ordered Al₁.₅Ga₂.₅C₃ [Pm] by PBEsol+D3(BJ) (remark: doubtful: it includes the strain energy of another functional's geometry) => Al₄C₃–Ga₄C₃ mixing energy (R3̄m endmembers as reference) 8.776 meV per atom